Simulation summary

Q: What does r²SCAN give for monoclinic CsAg2P6O18 (C2/m)?
A: The energy of formation is -1.9 eV/atom.

Q: What does r²SCAN give for SrBiIn2O6 (R3)?
A: The energy of formation is -1.9 eV/atom.

Task: estimate the r²SCAN result for orthorhombic Ca3Rh4Sb4 (Immm).
Answer: energy of formation -0.8 eV/atom

Q: What does r2SCAN+U give for monoclinic Cu3Ni4NbO12 (Cm)?
A: The energy of formation is -1.1 eV/atom.

Task: estimate the r²SCAN result for MnPd6Bi (P4/mmm).
Answer: energy of formation -0.3 eV/atom

Task: estimate the r²SCAN result for tetragonal Mg3Ir4Al (P4/mmm).
Answer: energy of formation -0.5 eV/atom

Q: What does r²SCAN give for monoclinic La3NiGe3 (C2/m)?
A: The energy of formation is -0.8 eV/atom.

Q: What does r²SCAN give for Y2HfNbN4 (P2/m)?
A: The energy of formation is -1.8 eV/atom.

Q: What does r2SCAN+rVV10 give for orthorhombic Cs2PbCuCl5 (Cmc2_1)?
A: The energy of formation is -1.7 eV/atom.

Task: estimate the r²SCAN result for tetragonal Fr3Hg2F7 (I4/mmm).
Answer: energy of formation -2.3 eV/atom

Task: estimate the r2SCAN+U result for monoclinic Ni3Mn(PO4)4 (Pm).
Answer: energy of formation -1.9 eV/atom

Q: What does r2SCAN+rVV10 give for monoclinic Tl2U3Te6 (C2/m)?
A: The energy of formation is -0.9 eV/atom.

Task: estimate the r²SCAN result for tetragonal Sr2Pd3PtSn4 (P-4m2).
Answer: energy of formation -0.8 eV/atom

Q: What does r2SCAN+rVV10 give for trigonal TlDyCdCl6 (P-31c)?
A: The energy of formation is -1.9 eV/atom.

Task: estimate the r²SCAN result for triclinic RbPrHP3O10 (P-1).
Answer: energy of formation -2.6 eV/atom

Task: estimate the r²SCAN result for Ba2CdZnO2Se2 (P3m1).
Answer: energy of formation -1.9 eV/atom

Task: estimate the r2SCAN+rVV10 result for triclinic C14H14CuN4O8 (P-1).
Answer: energy of formation -0.4 eV/atom

Q: What does r²SCAN give for triclinic CaPa(PO4)2 (P-1)?
A: The energy of formation is -3.1 eV/atom.

Task: estimate the r2SCAN+U result for orthorhombic BaYZn3CoO7 (Cmc2_1).
Answer: energy of formation -2.3 eV/atom

Task: estimate the r²SCAN result for monoclinic YMn2Pd8 (C2/m).
Answer: energy of formation -0.5 eV/atom

Task: estimate the r²SCAN result for MnFe5Al4 (Pmm2).
Answer: energy of formation -0.2 eV/atom

Q: What does r2SCAN+rVV10 give for RaYCuSe3 (Cmcm)?
A: The energy of formation is -1.8 eV/atom.

Task: estimate the r²SCAN result for LaNiAuAl5 (Imm2).
Answer: energy of formation -0.6 eV/atom

Q: What does r²SCAN give for Ag6ScF12 (R-3)?
A: The energy of formation is -1.9 eV/atom.

Task: estimate the r2SCAN+rVV10 result for trigonal Ca3Cu2Zn2Bi4 (P-3m1).
Answer: energy of formation -0.5 eV/atom

Task: estimate the r²SCAN result for orthorhombic Zr2TiNi2 (Immm).
Answer: energy of formation -0.3 eV/atom

Task: estimate the r²SCAN result for YCo4Sb2 (P42/mnm).
Answer: energy of formation -0.2 eV/atom

Task: estimate the r2SCAN+rVV10 result for rhombohedral NaTlBr2 (R-3m).
Answer: energy of formation -1.3 eV/atom

Q: What does r²SCAN give for monoclinic Ag3BS3 (C2/c)?
A: The energy of formation is -0.3 eV/atom.

Q: What does r²SCAN give for Ca3Ni4B4N3 (I4/mmm)?
A: The energy of formation is -0.9 eV/atom.

Task: estimate the r2SCAN+rVV10 result for monoclinic Ag2Pt(NH3)4(C2O4)2 (P2_1/c).
Answer: energy of formation -0.7 eV/atom

Q: What does r²SCAN give for Zr2Pd2In (P42/mnm)?
A: The energy of formation is -0.7 eV/atom.